First-principles data

interfacial As-vacancy–H complex in the coherently strained In0.5Ga0.5As/InP(001) heterostructure, depth in In0.5Ga0.5As = 0.8 Å, relative to interface 1 | TASK (remark: one site in one model; shallow levels aren't counted) | equilibrium charge state with EF = E_VBM of In0.5Ga0.5As: 0.00 e | favored charge state under n-type-limit conditions, EF = EC of In0.5Ga0.5As: -1 e